underdense amorphous InGaZnO4 of density 5.53 g/cm³, O atom (of a hydroxyl; neighbours Ga at 1.95 Å (which has 4 O), Zn at 1.98 Å (4 O); H at 1.002 Å; 1.0 Å from the defect) at interstitial H (charge +1; as a hydroxyl; nearest metals Ga at 2.3 Å, Zn at 2.3 Å, Zn at 2.7 Å, Ga at 2.8 Å and In at 3.0 Å), broadening = 1 eV, energy calibrated to expt. ZnO peak by r2SCAN with a full core hole (remark: such values missed their lab check; a learned potential made the glass) → photon energy at which the O K-edge absorption cross section first reaches 0.25 Mb 533.26 eV, O K-edge XAS centroid (528–548 eV) 539.28 eV, position of the 1st of 2 absorption peaks at the O K edge 537.0 eV, absorption peak position E_peak at the O K edge (peak 2 of 2) 539.4 eV
amorphous 1:4:1 indium-gallium-zinc oxide, O atom (of a hydroxyl; neighbours Zn at 2.01 Å (which has 4 O), In at 2.27 Å (5 O), In at 2.62 Å (7 O); H at 0.970 Å; 0.97 Å from the defect) at interstitial H (charge +1; as a hydroxyl; nearest metals Zn at 2.4 Å, In at 2.7 Å, In at 2.8 Å, Zn at 2.9 Å and Ga at 3.2 Å), broadening = 1 eV, energy calibrated to expt. ZnO peak by LAK with a full core hole on r2SCAN geometries (remark: such values missed their lab check; a learned potential made the glass) → photon energy at which the O K-edge absorption cross section first reaches 0.25 Mb 533.05 eV, O K-edge XAS centroid (528–548 eV) 538.81 eV, position of the 1st of 2 absorption peaks at the O K edge 535.3 eV, absorption peak position E_peak at the O K edge (peak 2 of 2) 538.9 eV
amorphous 3:2:1 indium-gallium-zinc oxide, O atom (neighbours Ga at 1.94 Å (which has 5 O), Ga at 2.08 Å (6 O), In at 2.14 Å (6 O), In at 2.29 Å (6 O)), no defects, quench #5, broadening = 1 eV, energy calibrated to expt. ZnO peak by LAK with a full core hole on r2SCAN geometries (remark: such values missed their lab check; a learned potential made the glass) → photon energy at which the O K-edge absorption cross section first reaches 0.25 Mb 532.61 eV, O K-edge XAS centroid (528–548 eV) 538.57 eV, position of the 1st of 3 absorption peaks at the O K edge 534.6 eV, absorption peak position E_peak at the O K edge (peak 2 of 3) 537.6 eV, O K-edge absorption peak energy (3rd of 3 peaks) 539.0 eV
amorphous Ga-Zn oxide (Ga:Zn = 1:2), O atom (neighbours Ga at 1.89 Å (which has 3 O), Ga at 1.89 Å (5 O), Zn at 1.96 Å (4 O); 3.18 Å from the defect) at an O vacancy (charge 0; the missing O was bonded to 2 Ga and 1 Zn; nearest metals Zn at 1.5 Å, Ga at 1.9 Å, Ga at 2.4 Å, Ga at 2.9 Å and Zn at 3.2 Å), 1 eV broadening, energy scale calibrated to ZnO's measured peak by LAK with a full core hole on r2SCAN geometries (remark: such values missed their lab check; a learned potential made the glass; includes a lasting rearrangement of the glass) → photon energy at which the O K-edge absorption cross section first reaches 0.25 Mb 532.10 eV, O K-edge XAS centroid (528–548 eV) 538.67 eV, position of the 1st of 3 absorption peaks at the O K edge 534.7 eV, absorption peak position E_peak at the O K edge (peak 2 of 3) 536.9 eV, O K-edge absorption peak energy (3rd of 3 peaks) 544.0 eV
a-GaZnO (Ga:Zn = 5:1), O atom (neighbours Ga at 1.80 Å (which has 4 O), Ga at 1.87 Å (4 O), Ga at 2.17 Å (5 O)), no defects, quench #5, broadening = 1 eV, energy calibrated to expt. ZnO peak by r2SCAN with a full core hole (remark: such values missed their lab check; a learned potential made the glass) → photon energy at which the O K-edge absorption cross section first reaches 0.25 Mb 532.34 eV, O K-edge XAS centroid (528–548 eV) 538.85 eV, position of the 1st of 4 absorption peaks at the O K edge 534.5 eV, absorption peak position E_peak at the O K edge (peak 2 of 4) 537.2 eV, O K-edge absorption peak energy (3rd of 4 peaks) 538.8 eV, energy of the 4th of 4 peaks in the oxygen K-edge X-ray absorption spectrum 545.6 eV
a-InGaO (In:Ga = 2:1), O atom (neighbours Ga at 1.88 Å (which has 5 O), In at 2.03 Å (4 O), In at 2.28 Å (6 O), In at 2.31 Å (6 O); 3.87 Å from the defect) at an O vacancy (charge +2; the missing O was bonded to 2 In and 1 Ga; nearest metals Ga at 2.0 Å, In at 2.0 Å, In at 2.5 Å, In at 3.4 Å and In at 3.4 Å), broadening = 1 eV, energy calibrated to expt. ZnO peak by r2SCAN with half a core hole (remark: such values missed their lab check; a learned potential made the glass) → photon energy at which the O K-edge absorption cross section first reaches 0.25 Mb 531.57 eV, O K-edge XAS centroid (528–548 eV) 538.87 eV, position of the 1st of 3 absorption peaks at the O K edge 534.2 eV, absorption peak position E_peak at the O K edge (peak 2 of 3) 538.2 eV, O K-edge absorption peak energy (3rd of 3 peaks) 541.7 eV
amorphous Ga2O3, O atom (neighbours Ga at 1.83 Å (which has 4 O), Ga at 1.88 Å (5 O), Ga at 2.03 Å (5 O)), no defects, quench #5, broadening = 1 eV, energy calibrated to expt. ZnO peak by r2SCAN with a full core hole (remark: such values missed their lab check; a learned potential made the glass) → photon energy at which the O K-edge absorption cross section first reaches 0.25 Mb 532.96 eV, O K-edge XAS centroid (528–548 eV) 538.89 eV, position of the 1st of 3 absorption peaks at the O K edge 534.6 eV, absorption peak position E_peak at the O K edge (peak 2 of 3) 539.8 eV, O K-edge absorption peak energy (3rd of 3 peaks) 543.9 eV